DFT results

Y2Hf2O5Se2 (I4/mmm), CB electrons / r²SCAN+SOC / Seebeck coefficient at 900 K and a carrier concentration of 1e+18 cm⁻³ -680 uV/K / Seebeck coefficient at 900 K and a carrier concentration of 1e+19 cm⁻³ -481 uV/K / Seebeck coefficient at 900 K and a carrier concentration of 1e+20 cm⁻³ -284 uV/K / Seebeck coefficient at 900 K and a carrier concentration of 1e+21 cm⁻³ -96 uV/K
In2Se5 (Cc), CB electrons / r²SCAN+SOC / Seebeck coefficient at 900 K and a carrier concentration of 1e+18 cm⁻³ -553 uV/K / Seebeck coefficient at 900 K and a carrier concentration of 1e+19 cm⁻³ -358 uV/K / Seebeck coefficient at 900 K and a carrier concentration of 1e+20 cm⁻³ -189 uV/K / Seebeck coefficient at 900 K and a carrier concentration of 1e+21 cm⁻³ -93 uV/K